Calculated properties

Crystal & Method & C44 [GPa] & ν (Hill average) & Longitudinal sound speed in the polycrystalline material [km s⁻¹] & Transverse sound velocity vt of the polycrystalline aggregate [km s⁻¹] & Elastic Debye temperature θD [K] \\
\hline
stannite Ag2ZnSiS4 & SevenNet-0 (machine-learned potential) & 14.84 & 0.372 & 4.059 & 1.833 & 221.8 \\